When TaWS2Se2 (space group Pm) is calculated with r2SCAN+D3(BJ), the lattice constant a is 5.739 Å, the lattice constant b is 3.312 Å and the lattice constant c is 12.64 Å.